Calculated properties

Q: What does SCAN+rVV10 give for N_{i}^× in ScTiP (space group #129) (48-atom cell)?
A: The near-Fermi-level density of states (DOS, window half-width ≈ 0.4 eV) is 0.703 states/eV per atom.

Q: What does r²SCAN give for a (100) slab of LaIrAl3 (about 9 Å thick) (remark: doubtful)?
A: The near-Fermi-level density of states (DOS, window half-width ≈ 0.2 eV) is 0.583 states/eV per atom.

Task: estimate the MACE-MPA-0 (machine-learned potential) result for Zn_{Cu} in SrYCuSe3 (space group #63) (1 in 6).
Answer: ΔE_sub 0.22 eV

Task: estimate the CAM-B3LYP result for InAl4P2Sb3 (space group #8).
Answer: theoretical energy band gap 4.44 eV

Task: estimate the GGA-PBEsol result for In_{Si} in Ba2Ga3Si (space group #69) (1 in 4).
Answer: ΔE_sub 0.42 eV

Q: What does HSE give for a (010)-oriented AuGaSe2 surface (space group #33) (8.5 Å film)?
A: The theoretical lowest direct band-gap energy E_dir is 2.940 eV.

Q: What does vdW-DF-C09 give for Nb2Fe (space group I4/mmm) (remark: doubtful: it includes the strain energy of another functional's geometry)?
A: The enthalpy of formation is 0.02 eV atom⁻¹.

Q: What does DFT-LDA give for a (110) slab of ScIrGa2 (about 8 Å thick (on the ordered crystal's own axes), with Y for the outermost Sc)?
A: The near-Fermi-level density of states (DOS, window half-width ≈ 0.2 eV) is 0.567 states/eV per atom.

Q: What does r²SCAN give for K substituting for Ca in BaSrCaFeO6 (space group F-43m) (1 in 4) (remark: doubtful)?
A: The ΔE_sub is 5.25 eV.

Q: What does PBEsol+SOC give for Sn_{Te} in zincblende beryllium telluride (1 in 27) (remark: doubtful: the moment doesn't fit the electron count, so bands are partly filled on this k-mesh)?
A: The total spin magnetic moment of the cell is 1.31 μ_B, the maximum spin magnetic moment on a single atom is 0.309 μ_B and the highest atom-resolved orbital moment m_L in absolute value is 0.037 μ_B.

Q: What does HSE give for BaSrCaLaTe4 (space group #10)?
A: The near-Fermi-level density of states (DOS, window half-width ≈ 0.4 eV) is 0.286 states/eV per atom, the G_H is 22.85 GPa, the E_Hill is 57.54 GPa, the highest zone-center phonon frequency of the computed cell is 177.2 cm-1, the energy of mixing ΔE_mix (reference states: Ba2CaLaTe4 and Sr2CaLaTe4, both in space group P2/m) is 6.004 meV atom⁻¹ and the Poisson's ratio (Hill) is 0.259.

Task: estimate the r²SCAN result for Sn_{In} in Heusler HfAu2In (1 in 8) (remark: doubtful).
Answer: ΔE_sub 0.83 eV

Q: What does PET-OMat-S (machine-learned potential) give for FeCo4Pd3B8 (space group P1)?
A: The enthalpy of formation is -0.14 eV atom⁻¹.

Q: What does GGA-PBEsol give for MgZnIn2Si2N6 (space group #1)?
A: The G_H is 85.48 GPa, the E_Hill is 219.5 GPa, the highest zone-center phonon frequency of the computed cell is 871.5 cm-1, the energy of mixing ΔE_mix (reference states: ZnInSiN3 and MgInSiN3, both in space group Cc) is 0.528 meV atom⁻¹, the Poisson's ratio (Hill) is 0.284 and the v_L (polycrystal) is 7.295 km s⁻¹.

Task: estimate the MACE-MPA-0 (machine-learned potential) result for the (10-10) surface of Hf3AuCu2Zn3 (space group P-62m) (12.0 Å film).
Answer: surface energy 1.74 J/m²

Task: estimate the DFT-LDA result for a neutral La interstitial in LaAgCuGe2 (space group I-4m2) (25-atom cell).
Answer: near-Fermi-level density of states (DOS, window half-width ≈ 0.4 eV) 0.335 states/eV per atom

Q: What does vdW-DF-cx give for a neutral N interstitial in Pd4In3Al (space group R3) (32-atom cell, from the pure elements) (remark: doubtful: it includes the strain energy of another functional's geometry)?
A: The energy of formation is 1.75 eV.

Q: What does LAK give for the (11-20) surface plane of KBiS2 (potassium bismuth disulfide) (space group #164) (8.1 Å film) (remark: doubtful: it includes the strain energy of another functional's geometry)?
A: The surface energy is 0.34 J/m².

Task: estimate the HSE result for Ni_{Al} in delafossite copper aluminum dioxide (space group #166) (1 in 7) (remark: doubtful: it includes the strain energy of another functional's geometry).
Answer: ΔE_sub 4.98 eV

Task: estimate the HSE result for a (100) film of HfTi2O (about 9 Å thick (on the ordered crystal's own axes), with Mo for the outermost Ti).
Answer: theoretical energy band gap 0.00 eV

Task: estimate the GGA-PBEsol result for a neutral O interstitial in SrLaPt2P2 (space group P63/mmc) (36-atom cell, from the pure elements).
Answer: energy of formation -2.88 eV

Task: estimate the PBEsol+DMFT result for MgPt4Ni2Pd2 (space group #44).
Answer: largest long-lived d-shell local moment in the paramagnetic state 0.383 μ_B, largest instantaneous d-shell magnetic moment 1.038 μ_B and quasiparticle mass renormalisation 1.541

Q: What does HSE give for the (11-20) surface of Mg2Cd3S5 (space group R-3m) (7.5 Å film)?
A: The theoretical lowest direct band-gap energy E_dir is 1.657 eV.

Task: estimate the HSE result for a (110)-oriented Ba2MgBi2 surface (space group #36) (19.2 Å film).
Answer: theoretical lowest direct band-gap energy E_dir 0.942 eV